When the reaction CHC* + O* → C2* + OH* on Ir(100) is calculated with r²SCAN+rVV10//rev-vdW-DF2 (remark: not checked against measurements), the ΔE of reaction with adsorbates at infinite separation is 0.69 eV. We ran RPBE on an individual Zn adatom at the Au(111) B-step with triangular microfacets (remark: the same calculation in r2SCAN+rVV10 missed its lab check on metal adatoms) and found that its E_ads at the step foot (vs. free atom, negative = bound) is -1.038 eV. When a surface Cu atom (bonded to H and 9 Cu, and to C of the adsorbate; 0.4 Å above the adsorbate-free surface's top heavy atom) beside the adsorbed product of the step C5H5* → C5H4* + H* (earlier: Cp is adsorbed alone) on clean (111) surface of copper (θ = 1.14 nm⁻²) is calculated with r²SCAN on r²SCAN+rVV10 geometries (remark: the product may have lower forms), the Cu Bader charge (ground state) is 0.26 e and the Bader charge of Cu with the core hole (hole charge included) is 0.75 e. When a shorted capacitor of polar (Pca21) ZrO2 (001) between Mo(110) electrodes (8 cation planes thick, bcc Mo strained to fit the film, abrupt single-domain model, polarization counted from cubic fluorite, with 1/2 O added and 1/2 H added for each outermost cation at its top interface, polarized toward the top interface, at the interface that the polarization points toward) is calculated with r²SCAN+rVV10 (remark: not checked against measurements), the greatest out-of-plane protrusion of the film's O atoms past its interfacial cation layer is 1.36 Å. When an ordered monolayer of the sulfonic acid C18H38O3S (R-SO3H → RSO3* + H*, R = octadecyl, H* on a surface anion) on bare rutile TiO2(110) (5.23 molecules per nm², 2 per cell) is calculated with rev-vdW-DF2 (remark: this kind of calculation missed its lab check; sensitive to the slab's thickness; such tilts were far too large; not every molecule is bonded to the surface; protons moved, so the layer isn't quite the equation's product), the mean polar angle of the tail axes w.r.t. the surface normal is 26 deg. We ran ωB97X-D3(BJ) on the reactant complex of the gas-phase protolysis W((CH3)3CN)2(N(CH3)2)2 + CH3OH → W((CH3)3CN)2(N(CH3)2)(CH3O) + HN(CH3)2 (spin multiplicity 1) and found that its entropy relative to the separated reactants at 298 K and 1 bar is -159.3 J/(mol K) and its Σq_Hirshfeld (atoms of reactant 1) is 0.05 e. We ran r²SCAN on Be (space group P63/mmc) (under [2-1-10] uniaxial tensile stress) and found that its σ_true at 1% tensile strain is 3.07 GPa, its σ_true at 2.5% tensile strain is 7.19 GPa, its σ_true at 5% tensile strain is 12.8 GPa, its σ_true at 7.5% tensile strain is 17.2 GPa, its σ_true at 10% tensile strain is 20.2 GPa and its σ_true at 12.5% tensile strain is 21.6 GPa. When Cu on Si's site near the interface of pseudomorphic Si0.75Ge0.25 on Si(001) (2.0 Å into the Si from interface 1, at a site bonded to 4 Si) is calculated with HSE (remark: one site in one model; this method missed its lab check), the A_iso(63Cu) of the atom with the highest spin population, q = -2 is -46.0 MHz. When the aqueous oxidation of the Si-Si bond of SiH(OH)2-SiH3 (a cluster model of silicon) by H2O2 with HCl (3 further explicit waters, etchant at 1 mol/L, its parts already together, multistep oxidation) is calculated with PBE0-D3(BJ)/SMD//B3LYP-D4 (remark: this method missed its lab check), the Gibbs free energy barrier at 25 °C (largest rise from the reactants or any preceding minimum) is 75.2 kJ mol⁻¹ and the log10 of the reaction rate per bond in 1/s from the Eyring equation at 25 °C with the preassociated etchant complex at 1 M is -0.4. We ran PBEsol on HSE06 geometries on F on O's site next to a vacancy of La in hexagonal La2O3 (space group P-3m1) (charge -3, spin 1/2, on the O site with 4 La at a mean 2.39 Å, about Cs symmetry, nucleus: O with 4 La at 2.33 to 2.43 Å, 2.43 Å from the atom with the most spin, mean of 2 alike) and found that its ¹⁷O A_iso is -0.05 MHz, its ¹⁷O dipolar hyperfine coupling T (A∥ = a_iso + 2T) is -2.80 MHz, its nuclear quadrupole coupling constant of ¹⁷O is 0.83 MHz and its local spin population from Voronoi analysis is 0.058 electrons. We ran optB88-vdW//rev-vdW-DF2 on the dissociation step *SiH3OCH(CH3)2 → *CH3CH(CH3)O + *SiH3 on the (0001) facet of Ti5Si3 terminated by both Si and Ti (remark: not checked against measurements; the program warned about an electronic state) and found that its ΔE of reaction with adsorbates at infinite separation is -1.24 eV. We ran HSE on a Mg-for-B substitution next to a Mg-for-B substitution in B1 N1 (space group F-43m) (charge -1, spin 1/2, about C2v symmetry, nucleus: B with 4 N at 1.46 to 1.60 Å, 1.46 Å from the atom with the most spin, mean of 2 alike) (remark: the sign means little, as η is near 1) and found that its C_Q(¹¹B) is -0.48 MHz and its nuclear quadrupole coupling asymmetry η is 0.95. We ran HISS on an Au-for-In substitution in bixbyite In2O3 (at the In site with 6 O neighbors (average distance 2.18 Å), spin moment 0 μB in the +2 charge state and 1 μB in the +1 charge state) (remark: one charge is never the lowest (negative U); the host also self-traps holes; such values missed their lab check) and found that its E_em for hole capture at q = +1 (vertical, if radiative) is 0.33 eV and its optical ionization energy (vertical) for hole detrapping from charge +2 is 3.28 eV. We ran HSE06 on r²SCAN+rVV10 geometries on polar orthorhombic (Pca21) HfO2 with Y on 6.25% of the cation sites and compensating vacancies on 1.56% of the O sites (clamped to the polar phase's (111) plane at -2% biaxial strain, in its own lowest orientation, one quasi-random Hf30Y2O63 cell) (remark: not checked against measurements) and found that its total energy relative to the ferroelectric orthorhombic (Pca2_1) film is -0.9 meV per formula unit. We ran HSE06-D3(BJ)//r²SCAN+rVV10 on the reaction Ga* + 3 F* + 3 Si(CH3)3(OCH3)(g) → Ga vacancy + Ga(OCH3)3(g) + 3 SiF(CH3)3(g) at a top Ga atom (originally bonded to 6 F) on GaF3(01-12) (6-fold coordinated site) (2.01 nm² supercell) (remark: r2SCAN+rVV10 missed its lab check on which materials etch) and found that its overall reaction energy, normalised to the number of atoms removed is 3.36 eV. We ran RPBE on r²SCAN geometries on an Ir-for-Zr substitution in C1 Zr1 (space group Fm-3m) (rich limits from the elemental reference phases or the onset of spontaneous vacancy formation, neglecting secondary compound phases) (remark: not checked against measurements) and found that its defect formation energy of dissolved Ir, Zr-rich chemical potentials, bulk Ir reference is 3.41 eV and its defect formation energy of dissolved Ir, C-rich chemical potentials, bulk Ir reference is 2.53 eV. When Si dangling bond with three Si back-bonds in the presence of added OH, near the HfSiO4/Si(001) interface (0.6 Å inside the Si from interface 2, where its bottom (001) surface meets HfSiO4) is calculated with HSE (remark: one site in one model; the site was built around H, so may be tight; a lower structure may be missing; its depth differs with its charge; not checked against measurements), the OH binding energy (positive = bound) vs. the free radical, charge state 0 before and after is 4.71 eV, the energy released on binding a free OH radical, E_F at the VBM of Si is 4.62 eV, the OH binding energy vs. the free radical, positive when bound, E_F at Si mid-gap is 4.71 eV and the binding energy (positive if bound) relative to a free OH radical, Fermi level at the CBM of Si is 4.44 eV. We ran r²SCAN ΔSCF on r²SCAN+rVV10 geometries on an F atom (bonded to 2 Ru of the surface) of reacted hexafluorobutadiene (split into F (on Ru) and C4F5 (on O and Ru)) on Ru(0001), with a quarter layer of O in hcp hollows (2×2) (coverage 0.99 per nm²) (remark: not checked against measurements; other products may be lower) and found that its E_B(F 1s) plus adsorbate-free surface work function, minus E_B of F bonded to C in gaseous C4F6 (F–C 1.31 Å) is -6.69 eV, its initial-state part of the F 1s shift (relative to F bonded to C in gaseous C4F6, F-C 1.31 Å, after adding the adsorbate-free surface's work function) is -2.48 eV and its final-state (screening) part of the F 1s shift (relative to F bonded to C in gaseous C4F6, F-C 1.31 Å, after adding the adsorbate-free surface's work function) is -4.21 eV. We ran DD-PBE0 + transition-state theory with r²SCAN prefactors on a single H substituting for one O in amorphous Ga–Zn oxide of composition Ga:Zn = 5:1 (site-averaged) (remark: a learned potential made the glass; not checked against measurements) and found that its log₁₀ Γ (Γ in s⁻¹), minimum-barrier H hop between metal sites, charge +1, T = 250 °C is -1.6. When the reaction As-Se + H2 → As-H + H-Se of one molecule with one As-Se bond in amorphous-phase As2Se3 (one bond chosen as representative, 2.45 Å long, coordination 3 Se at the attacked As and 2 As at the leaving Se, angle at that Se 85°) is calculated with PBE0-D3(BJ) on r²SCAN+rVV10 geometries (remark: the same calculation in r2SCAN+rVV10 missed its lab check on reaction energies; a learned potential made the glass), the ΔE_rxn (vs. free molecule + empty glass, negative = favourable) is 0.34 eV. We ran HSE06 ΔSCF on a Si atom (bonded to 1 F at 1.58 Å and 3 O at 1.60 to 1.63 Å; bonded to the added F; 1.9 Å into the amorphous SiO2 from the interface) at a regular Si-Si bond with added 2 F (charge 0; 1.1 Å into the amorphous SiO2 from the interface) in a stack of SiO2/Si(001) stack (remark: atoms' shifts narrowly missed their lab check; one small model of the interface; atoms move off their sites; the frozen core made Si's shifts 12% too large in test molecules; includes this model's interface dipole) and found that its Si 2p core-level shift relative to the mean binding energy inside defect-free Si is 4.19 eV. When planar-constrained hexagonal h-GaN with 4.17% of the cations replaced by Li and 8.33% by Si (zero stress, one Ga42Si4Li2N48 special quasirandom structure (SQS)) is calculated with LDA (remark: not checked against measurements), the energy difference from the wurtzite phase, E − E_wurtzite is 456.1 meV per formula unit. We ran PBEsol ΔSCF on r²SCAN+rVV10 geometries on an O atom (bonded to C) of intact adsorbed CO on bare Co(0001) (coverage 1.19 per nm²) and found that its O 1s core-level binding energy relative to E_F (calibrated against one experimental peak) is 530.76 eV. When the band of the symmetric Hf-O stretch of O bonded to two Al and Hf (mixed with the skeletal bend at Al bonded to six O; symmetric Al-O stretch of O bonded to two Al and Hf; one mode per cell) at the reacting site after the step O-H* + (O)2HfCl2* → (O)3HfCl* + HCl (earlier: HfCl4 binds at O-H and loses Cl as HCl, then the grafted group loses Cl as HCl to another O-H) on hydroxylated α-Al2O3(0001) (15.3 bridging OH/nm²) (1.4 nm² surface cell) is calculated with rev-vdW-DF2 (remark: such values missed their lab check in r2SCAN+rVV10; the product may have lower forms), the ω_harm is 869 cm^-1.